{"compound": "interstitial N near the interface of SiO2 on Si3N4", "system": "1.7 Å into the amorphous SiO2 from interface 1, bonded to 3 Si at charge +1, bonded to 2 Si at charge -3", "method": "HISS", "remark": "one site in one model; includes a wider rearrangement of the stack; the defect moves or rebonds away from this site; not converged with the cell's size; its depth differs with its charge; the same calculation in HSE06 missed its lab check", "0/-1 trap level above the valence band edge of amorphous Si3N4 [eV]": 1.45, "-1/-3 trap level above the valence band edge of amorphous Si3N4 [eV]": 2.28}